First-principles data

Within r2SCAN meta-GGA, ZnRhTb (space group No. 62) is found to have a bulk modulus B of 110 GPa. Fe2Ca2Ge2C (space group No. 12) was studied in r2SCAN meta-GGA, where its closest Fe–C contact distance equals 1.79 Å, its closest Fe–Ge contact distance equals 2.42 Å and its closest Ca–C contact distance equals 2.65 Å. Within r2SCAN meta-GGA, SnAl2Y2Si (space group No. 38) is found to have a CIE L* of 78, a CIELAB red-green coordinate a* of -1, a CIELAB b* of 1 and a chroma in the CIE L*a*b* colour space of 2. Within r2SCAN meta-GGA, Pt4Zn7Ga (space group P-1) is found to have a formation energy from the elements of -0.43 eV atom⁻¹. Within r2SCAN + SOC, PdCo4Hf (space group No. 216) is found to have a Hf orbital magnetic moment (spin quantization axis along a) of -0.024 Bohr magnetons, a Co orbital magnetic moment (spin quantization axis along a) of 0.091 Bohr magnetons and a Pd orbital magnetic moment (spin quantization axis along a) of 0.013 Bohr magnetons. Within r2SCAN meta-GGA, In3CuNi2Mg3 (space group No. 189) is found to have an imaginary part of the dielectric constant due to interband transitions at 3 eV of 18 and an imaginary part of the dielectric constant due to interband transitions at 5 eV of 4.9. Within r2SCAN meta-GGA, SnRu2Si (space group No. 123) is found to have an intensity reflection coefficient at 450 nm of 47 %, an intensity reflection coefficient at 550 nm of 50 %, an intensity reflection coefficient at 633 nm of 48 % and an intensity reflection coefficient at 650 nm of 48 %. Within r2SCAN meta-GGA, Al8Ge (space group No. 139) is found to have a real part of the dielectric constant at a wavelength of 633 nm of -58 and an imaginary dielectric function ε_2(633 nm) of 34.